A Pb-on-Ga substitution (Pb(Ga)) in wurtzite gallium nitride (charge 0, spin 1/2, about C3v symmetry, nucleus: Ga with 4 N at 1.92 to 1.95 Å, 1.92 Å from the atom with the most spin, mean of 3 alike) was studied in PBEsol on HSE06 geometries, where its nuclear quadrupole coupling constant (NQCC) of gallium-69 equals -6.65 MHz and its local spin population from Voronoi analysis equals 0.001 electrons.

Within r²SCAN on HSE06 geometries, a Se-on-O substitution (Se(O)) in beta-gallium oxide (C2/m) (charge +1, spin 1/2, on the O site with 3 Ga at a mean 1.91 Å, about C1 symmetry, nucleus: Ga with 5 O at 1.92 to 2.14 Å and 1 Se at 2.40 Å, 2.4 Å from the atom with the most spin) (remark: this charge is never the stable one) is found to have a nuclear quadrupole coupling constant (NQCC) of gallium-69 of -14.3 MHz and a local spin population from Voronoi analysis of -0.001 electrons.